DFT results

Formula & Space group & Method & Result \\
\hline
La$_{2}$ScZrPt$_{2}$ & #72 & DFT-r2SCAN & elastic constant (C11) 120 GPa; elastic constant (C12) 67.7 GPa; elastic constant (C13) 59.2 GPa; elastic constant (C22) 133 GPa; elastic constant (C23) 71.2 GPa; elastic constant (C33) 119 GPa \\
γ-brass Ir$_{2}$Zn$_{11}$ & - & DFT-r2SCAN & computed band gap with spin-orbit coupling 0.00 eV \\